crystal & space group & system & experiment & method & remark & result \\
\hline
Bi2Fe & I4/mcm & cadmium atom occupying a bismuth lattice site (Cd_Bi), 1 in 16 & - & DFT-LDA & doubtful: it includes the strain energy of another functional's geometry & ΔE_sub -0.31 eV \\
orange HgI2 & I4_1/amd & two-dimensional crystal, 1 layer & bulk HgI2 (P42/nmc): band gap 2.15 eV (298 K, direct) & HISS & - & calculated smallest direct gap 3.296 eV; hole eff. mass (directional harmonic avg.) 0.678 m_0 \\
Cs2AsPS6 & Imm2 & - & - & AM05 & doubtful: it includes the strain energy of another functional's geometry & formation energy per atom -0.58 eV/atom \\
(010)-oriented NiNbTa surface & Fddd & 8.4 Å film & - & HSE & - & work function φ 4.22 eV \\